Calculated properties

Formula, System, Functional, Remark, Nuclear quadrupole coupling constant C_Q of ¹⁷O [MHz]
amorphous InGaZnO4 of low density (5.53 g/cm³), "O atom (bonded to 2 In, 1 Ga and 1 Zn; 2.57 Å from the defect) at an O vacancy holding one H (charge +1; as H on metal; the missing O was bonded to 2 In, 1 Ga and 1 Zn; nearest metals Ga at 1.8 Å, In at 2.2 Å, In at 2.6 Å, Zn at 3.6 Å and Zn at 3.7 Å)", LAK on r2SCAN geometries, such values missed their lab check; a learned potential made the glass; includes a lasting rearrangement of the glass, 3.19